First-principles data

PBE0 run on tetragonal SrAgPO4 in I-4, No. 82 finished: calculated direct gap E_g,dir = 5.177 eV